Task: estimate the HSE06-D3(BJ)//r2SCAN+rVV10 result for the reaction O-H* + MoOF4 → O-MoOF3* + HF on model native oxide of Cu: Cu₂O(100), bridging OH coverage 5.6 per nm² (surface cell area 1.43 nm²) (remark: not checked against measurements; its electronic state is in doubt).
Answer: reaction energy (from the separated reactants to the adsorbed products) -1.25 eV, reaction energy (from the separated reactants to the separated products) -0.79 eV and desorption energy of the gaseous product 0.46 eV

Q: What does rev-vdW-DF2//r2SCAN+rVV10 give for the reaction [C6H5N]H* + MoCp2H2 → [C6H5N]MoH(C5H5)2* + H2 (MoCp2H2 = bis(cyclopentadienyl)dihydridomolybdenum) at a full inhibitor layer of aniline (bound by aniline → C6H6N* + ½ H2; 4.5 per nm²), less one molecule per cell, on bare TiN(100) surface (surface cell area 1.78 nm²) (remark: not checked against measurements; other bonds change too)?
A: The reaction energy (from the separated reactants to the adsorbed products) is 1.46 eV and the reaction energy (from the separated reactants to the separated products) is 1.39 eV.

Task: estimate the r2SCAN+rVV10 result for the reaction GeH4(g) + H* → GeH3* + H2(g) (exchange with a surface group; the molecule's Ge atom gives one of its own H atoms to the leaving group, and takes the surface's) at a surface Si atom on strained Si₀.₇₅Ge₀.₂₅(001)-(2×1):H, lattice-matched in plane to Si (strain −1.0%) (2.36 nm² supercell) (remark: not checked against measurements; one random arrangement of the alloy; other bonds change too).
Answer: reaction energy (from the separated reactants to the separated products) -0.30 eV, reaction energy (from the separated reactants to the adsorbed products, before desorption) -0.34 eV and desorption energy of the gaseous product 0.03 eV

Task: estimate the r2SCAN+rVV10//rev-vdW-DF2 result for the reaction Ta(CH3O)(NH)* → Ta(CH3O)* + NH* on N-terminated ε-TaN(10-11) (remark: this method puts whole depositions too far uphill).
Answer: reaction energy (each species adsorbed separately) 0.28 eV

Task: estimate the r2SCAN+rVV10 result for the reaction Si-C + H2 → Si-H + H-C of one molecule with one Si-C bond in hydrogenated a-SiC containing 42 atom % H (Si₄₀C₄₄H₆₀ supercell) (minimum encountered when sampling such bonds) (remark: this method missed its lab check on reaction energies; the glass is a bond-switching model).
Answer: reaction energy (from the free gas and the empty glass, negative if favourable) -0.84 eV

Q: What does r2SCAN+rVV10 give for the reaction P-O + H2 → P-H + H-O of one molecule with one P-O bond in phosphosilicate glass with one P to eight Si (modelled as Si32P4O74) (at one 1.55 Å bond picked for a low transition state, with the attacked P bonded to 4 O, and the leaving O to 1 P and 1 Si at an angle of 147° to the bond) (remark: this method missed its lab check on reaction energies; the glass is a bond-switching model)?
A: The reaction energy (from the free gas and the empty glass, negative if favourable) is 0.64 eV.

Q: What does optB88-vdW//rev-vdW-DF2 give for the dissociation step *SiH₃N(CH₃)₂ → *N(CH₃)₂ + *SiH₃ on the (110) facet of Mo (remark: not checked against measurements)?
A: The reaction energy (each species adsorbed separately) is -0.17 eV.

Task: estimate the optB88-vdW//rev-vdW-DF2 result for the reaction TiI3* → TiI2* + I* on Si/Ti-terminated Ti5Si3(0001) (remark: this method puts whole depositions too far uphill; the program warned about an electronic state).
Answer: reaction energy (each species adsorbed separately) -0.53 eV